Simulation summary

Within HSE06@PBE, In₂GaP₂As (Imm2, #44) is found to have a calculated band gap E_g of 1.45 eV.
Within revPBE+D3(BJ), Se on the S site (Se(S)) in a sheet of SnS₂ (tin disulfide) (1 in 24) is found to have an ionization energy of 6.50 eV.
The (010) surface of Na4SbVAs4 (I222) (14.0 Å film) was studied in PBE, where its surface energy γ equals 0.46 J/m2.
Within MS2, Ca2Cd2SbAsI2 (Fmm2) is found to have a formation energy per atom of -0.68 eV atom⁻¹.
Within revPBE+D3(BJ), Si substituting for Sb in B2AsSb (R3m) (1 in 7) is found to have a calculated largest energy gap near the Fermi level of 0.789 eV and a calculated occupied-unoccupied gap of 0.000 eV.
A neutral Sr antisite on the Ba site (Sr(Ba)) in BaSrZrNbO₆ (F4̄3m, #216) (40-atom cell) was studied in PBEsol (remark: doubtful), where its average DOS within approximately ±0.4 eV of the Fermi level equals 0.195 states/eV per atom.
HfSnS3Se (P3m1) was studied in rVV10, where its cell length a equals 3.735 Å and its cell length c equals 11.98 Å.
Within GFN1-xTB (tight binding), Mg on the Si site (Mg(Si)) (site 1 of 5) in CSi₉ (I4̄m2, #119) (1 in 45) (remark: doubtful: the average over energy may be far from the value at the Fermi level itself, and can even change the other way) is found to have an average DOS within approximately ±0.4 eV of the Fermi level of 0.094 states/eV per atom.
Within HSEsol, a neutral Al-site vacancy (V(Al)) (5-fold site) in GaAlGeO₅ (Pc, #7) (32-atom cell) is found to have a calculated largest energy gap near the Fermi level of 2.275 eV, a calculated occupied-unoccupied gap of 0.907 eV, a total spin magnetic moment of the cell of 3 μB and a maximum spin magnetic moment on a single atom of 0.631 μB.
A thin (110)-oriented layer of GaSb (gallium antimonide) (about 11 Å thick, with P for the outermost Sb) was studied in PBEsol, where its EA equals 4.66 eV.
Within revTPSS, Ga substituting for Si (next to 6 Mn and 3 Nb) in NbMnSi (P-62m) (16.7% Ga) is found to have an average DOS within approximately ±0.4 eV of the Fermi level of 0.724 states/eV per atom, a spin polarization around the Fermi energy of 23.03 %, a total spin magnetic moment of the cell of 3.128 μB and a maximum spin magnetic moment on a single atom of 0.647 μB.
Within PBEsol, neutral interstitial H (Hᵢ) in Pb₂MoWO₈ (I4̄, #82) (24-atom cell, from the pure elements) is found to have a formation energy of 0.95 eV.